Simulation summary

At the RPBE + transition-state theory with r2SCAN vibrations level, NiSi [Pnma] (0.2 at.% excess Ni) (remark: the same calculation in r2SCAN missed its lab check on diffusion in compounds; a lower path may exist) shows a local Arrhenius slope at 300 °C, as an activation energy, of the net-transport (not tracer) diffusivity of Ni in the b direction of 1.11 eV, a log10 D_Ni (cm²/s) at 100 °C, ∥ b, net transport, not tracer of -21.6, a log10 D_Ni (cm²/s) at 300 °C, ∥ b, net transport, not tracer of -16.3 and a log10 D_Ni (cm²/s) at 400 °C, ∥ b, net transport, not tracer of -14.9.